scission of surface-bound CH3C into surface-bound CH3 and a carbon adatom on the Si termination of NbSi2(10-12) / harmonic transition-state theory on optB88-vdW//rev-vdW-DF2 (remark: the same calculation in rev-vdW-DF2 missed its lab check on barriers; the surface itself rearranges) / log₁₀ of the forward rate constant kf (s⁻¹) at 200 °C -8.7 / log₁₀ of the forward rate constant kf (s⁻¹) at 300 °C -4.8 / log₁₀ of the forward rate constant kf (s⁻¹) at 400 °C -2.1 / base-10 logarithm of the per-site reverse rate constant in s⁻¹ at 300 °C and unit coverages -2.4
the reaction Sc(Me-amd)(Cp)* → Sc(Me-amd)* + (Cp)* on Al/Sc-terminated Al3Sc(111), Me-amd: N,N'-dimethylacetamidinate / harmonic transition-state theory on RPBE//rev-vdW-DF2 (remark: DFT didn't follow the whole path) / log₁₀ of the forward rate constant kf (s⁻¹) at 200 °C -0.2 / log₁₀ of the forward rate constant kf (s⁻¹) at 300 °C 2.2 / log₁₀ of the forward rate constant kf (s⁻¹) at 400 °C 3.8 / base-10 logarithm of the per-site reverse rate constant in s⁻¹ at 300 °C and unit coverages 7.1
reaction MoCp(CO)2(NO)* + O* → Mo(CO)2(NO)* + cyclo[CH(O)CHCHCHCH]* on Mo(111) / harmonic transition-state theory on r2SCAN+rVV10//rev-vdW-DF2 (remark: the same calculation in rev-vdW-DF2 missed its lab check on barriers; only an estimate, as no saddle converged) / log₁₀(k1/s⁻¹), forward step, per site with θ = 1 for each adsorbed reactant, T = 200 °C -12.8 / log₁₀(k1/s⁻¹), forward step, per site with θ = 1 for each adsorbed reactant, T = 300 °C -8.5 / log₁₀(k1/s⁻¹), forward step, per site with θ = 1 for each adsorbed reactant, T = 400 °C -5.4 / base-10 logarithm of the per-site reverse rate constant in s⁻¹ at 300 °C and unit coverages 2.3
reaction Ir(acac)3* + O* → Ir(acac)2* + CH3C(O)2CHC(CH3)O* on Ir(111) precovered with 5.0 O per nm², 1.61 nm² cell, acac: acetylacetonate / harmonic transition-state theory on r2SCAN+rVV10//rev-vdW-DF2 (remark: the same calculation in rev-vdW-DF2 missed its lab check on clean surfaces' barriers; the barrier may be too low, as DFT didn't follow the whole path; the path may rise further; only an estimate, as no saddle converged; may be too fast, as any rise to the separated fragments isn't counted) / log₁₀(k1/s⁻¹), forward step, per site with θ = 1 for each adsorbed reactant, T = 200 °C -17.7 / log₁₀(k1/s⁻¹), forward step, per site with θ = 1 for each adsorbed reactant, T = 300 °C -12.3 / log₁₀(k1/s⁻¹), forward step, per site with θ = 1 for each adsorbed reactant, T = 400 °C -8.5
the reaction CCHCHC* + O* → CCHCC* + OH* on Rh(211) / harmonic transition-state theory on RPBE//rev-vdW-DF2 (remark: the barrier may be too low, as DFT didn't follow the whole path) / log₁₀(k1/s⁻¹), forward step, per site with θ = 1 for each adsorbed reactant, T = 200 °C -2.6 / log₁₀(k1/s⁻¹), forward step, per site with θ = 1 for each adsorbed reactant, T = 300 °C 0.1 / log₁₀(k1/s⁻¹), forward step, per site with θ = 1 for each adsorbed reactant, T = 400 °C 2.1 / base-10 logarithm of the per-site reverse rate constant in s⁻¹ at 300 °C and unit coverages 3.9
reaction Co(Me-amd)* → Co(CH3NC(CH3)NCH2)* + H* on Co/Si-terminated CoSi(100), Me-amd: N,N'-dimethylacetamidinate / harmonic transition-state theory on optB88-vdW//rev-vdW-DF2 (remark: the same calculation in rev-vdW-DF2 missed its lab check on barriers; the barrier may be too low, as DFT didn't follow the whole path) / log₁₀ of the forward rate constant kf (s⁻¹) at 200 °C 8.8 / log₁₀ of the forward rate constant kf (s⁻¹) at 300 °C 9.7 / log₁₀ of the forward rate constant kf (s⁻¹) at 400 °C 10.3
elementary step cyclo[CH2CH2CHCHCH]* → c-C5H6* + H* on the silicon-terminated TaSi2(10-12) surface / harmonic transition-state theory on optB88-vdW//rev-vdW-DF2 (remark: the same calculation in rev-vdW-DF2 missed its lab check on barriers) / log₁₀ of the forward rate constant kf (s⁻¹) at 200 °C 4.3 / log₁₀ of the forward rate constant kf (s⁻¹) at 300 °C 6.0 / log₁₀ of the forward rate constant kf (s⁻¹) at 400 °C 7.1 / base-10 logarithm of the per-site reverse rate constant in s⁻¹ at 300 °C and unit coverages 7.2
dissociation of adsorbed CH3CH(CH3)NC(CH3)N into adsorbed CH3C(CH3)NC(CH3)N and H on Cu(111) / harmonic transition-state theory on rev-vdW-DF2 (remark: this method missed its lab check on barriers) / log₁₀ of the forward rate constant kf (s⁻¹) at 200 °C 4.8 / log₁₀ of the forward rate constant kf (s⁻¹) at 300 °C 6.3 / log₁₀ of the forward rate constant kf (s⁻¹) at 400 °C 7.4 / base-10 logarithm of the per-site reverse rate constant in s⁻¹ at 300 °C and unit coverages 7.6
reaction Ta((CH3)3CN)(N(CH3)2)(NH2)* → Ta((CH3)3CN)(NH2)* + N(CH3)2* on N-terminated ε-TaN(10-11) / harmonic transition-state theory on RPBE//rev-vdW-DF2 / log₁₀ of the forward rate constant kf (s⁻¹) at 200 °C 1.1 / log₁₀ of the forward rate constant kf (s⁻¹) at 300 °C 3.1 / log₁₀ of the forward rate constant kf (s⁻¹) at 400 °C 4.4 / base-10 logarithm of the per-site reverse rate constant in s⁻¹ at 300 °C and unit coverages 0.9
the reaction CH3C(CH2)C(CH3)CH3* → dmbd* + H* on Ru(10-11), dmbd: 2,3-dimethylbutadiene / harmonic transition-state theory on optB88-vdW//rev-vdW-DF2 (remark: the same calculation in rev-vdW-DF2 missed its lab check on barriers) / log₁₀ of the forward rate constant kf (s⁻¹) at 200 °C 10.9 / log₁₀ of the forward rate constant kf (s⁻¹) at 300 °C 11.2 / log₁₀ of the forward rate constant kf (s⁻¹) at 400 °C 11.3 / base-10 logarithm of the per-site reverse rate constant in s⁻¹ at 300 °C and unit coverages 5.9
transfer of one Cl atom from SiCl2N(C(CH3)(NCH(CH3)2))(CH(CH3)2)* to the Si-terminated NiSi2(111) surface, leaving SiClN(C(CH3)(NCH(CH3)2))(CH(CH3)2)* / harmonic transition-state theory on rev-vdW-DF2 (remark: this method missed its lab check on barriers) / log₁₀ of the forward rate constant kf (s⁻¹) at 200 °C 9.1 / log₁₀ of the forward rate constant kf (s⁻¹) at 300 °C 9.6 / log₁₀ of the forward rate constant kf (s⁻¹) at 400 °C 9.9 / base-10 logarithm of the per-site reverse rate constant in s⁻¹ at 300 °C and unit coverages 6.4
cleavage of hydrogen from surface-bound CH2NH2, with CH2NH and H both staying adsorbed, on C54-TiSi2(111) terminated by silicon / harmonic transition-state theory on RPBE//rev-vdW-DF2 / log₁₀ of the forward rate constant kf (s⁻¹) at 200 °C 2.6 / log₁₀ of the forward rate constant kf (s⁻¹) at 300 °C 4.3 / log₁₀ of the forward rate constant kf (s⁻¹) at 400 °C 5.5 / base-10 logarithm of the per-site reverse rate constant in s⁻¹ at 300 °C and unit coverages 3.1
*AlBr2Cl → *AlBr2 + *Cl on Al3Ta(110) (Al-terminated) / harmonic transition-state theory on RPBE//rev-vdW-DF2 (remark: no saddle was found on the path) / log₁₀ of the forward rate constant kf (s⁻¹) at 200 °C 10.2 / log₁₀ of the forward rate constant kf (s⁻¹) at 300 °C 10.9 / log₁₀ of the forward rate constant kf (s⁻¹) at 400 °C 11.3 / log10 of the fraction of gas-phase collisions with the surface that lead to reaction at 300 °C 0.0
reaction CN* → C* + N* on Si-terminated ZrSi2(021) (axes c < a < b) / harmonic transition-state theory on r2SCAN+rVV10//rev-vdW-DF2 (remark: the same calculation in rev-vdW-DF2 missed its lab check on barriers) / log₁₀ of the forward rate constant kf (s⁻¹) at 200 °C -5.7 / log₁₀ of the forward rate constant kf (s⁻¹) at 300 °C -2.6 / log₁₀ of the forward rate constant kf (s⁻¹) at 400 °C -0.3 / base-10 logarithm of the per-site reverse rate constant in s⁻¹ at 300 °C and unit coverages -10.4
CHCC* dissociation into CH* and C2* on Ni(111) / harmonic transition-state theory on optB88-vdW//rev-vdW-DF2 (remark: the same calculation in rev-vdW-DF2 missed its lab check on barriers) / log₁₀ of the forward rate constant kf (s⁻¹) at 200 °C 0.7 / log₁₀ of the forward rate constant kf (s⁻¹) at 300 °C 2.9 / log₁₀ of the forward rate constant kf (s⁻¹) at 400 °C 4.4 / base-10 logarithm of the per-site reverse rate constant in s⁻¹ at 300 °C and unit coverages 4.8
CH2NH2* ⟶ CHNH2* + H* at the Si-terminated (011) facet of PtSi (lattice constants b < a < c) / harmonic transition-state theory on rev-vdW-DF2 (remark: this method missed its lab check on barriers) / log₁₀ of the forward rate constant kf (s⁻¹) at 200 °C 3.8 / log₁₀ of the forward rate constant kf (s⁻¹) at 300 °C 5.5 / log₁₀ of the forward rate constant kf (s⁻¹) at 400 °C 6.8 / base-10 logarithm of the per-site reverse rate constant in s⁻¹ at 300 °C and unit coverages 4.8